DFT results

AgHg2AlTe4 (space group I-42m), at 3 GPa | r2SCAN0 | calculated direct band gap 2.001 eV
chalcopyrite ZnSiN2, +3% isotropic strain within the (110) plane | hybrid DFT (HSE06) | lowest optical phonon frequency at Γ (imaginary shown as negative) 171.8 cm-1